{"formula": "fcc In", "case": "(001) face, 21.1 Å film", "xc": "PET-MAD-S 1.6 (machine-learned potential)", "specific surface energy [J m-2]": 0.38, "measured": "In (I4/mmm): mean surface energy 0.63 J/m² (generally measured just below the melting point)"}
{"formula": "Si7Ge", "sg": "Cm", "case": "neutral germanium-site vacancy (VGe), 32-atom cell, Si-rich", "xc": "PBE", "formation energy [eV]": 3.01}
{"formula": "InGaAl2O6", "sg": "R3", "case": "lead atom occupying an aluminum lattice site (PbAl) (site 2 of 2), 1 in 8", "xc": "r2SCAN", "total magnetization of the cell [μB]": 1, "largest single-site spin moment (m_max) [μB]": 0.250}
{"formula": "NaSn2", "sg": "C2/m", "case": "germanium atom occupying a tin lattice site (GeSn) (site 2 of 5), 1 in 16", "xc": "LDA", "D(E) averaged from about 0.4 eV below to about 0.4 eV above E_F [states/eV per atom]": 0.186}